Q: What does rev-vdW-DF2 give for the cyclo-C(O)CCH2CH2CHCCH2CH2 adsorption structure on Pt(111)?
A: The shortest O-Pt distance (adsorbate O, surface Pt) is 2.12 Å, the shortest C-Pt distance (adsorbate C, surface Pt) is 2.04 Å, the length of the O–C bond in the adsorbed state is 1.27 Å and the length of the longest C-C bond within the adsorbed species is 1.56 Å.